Calculated properties

Hf2GeN (P63/mmc, hexagonal), -2.4% (0001) biaxial strain / r2SCAN / strain along the (0001) plane normal: 2.676 %
NaGeCl3 (R3c, rhombohedral), +0.75% (0001) biaxial strain / r2SCAN / strain along the (0001) plane normal: -0.668 %
2H-NbSe2 (P63/mmc), +3% biaxial strain in the (0001) plane / r²SCAN+D3(BJ) / strain along the (0001) plane normal: -1.567 %
Mo2Si3C5 (R3m, rhombohedral), +2% (0001) biaxial strain / r2SCAN / strain along the (0001) plane normal: -1.089 %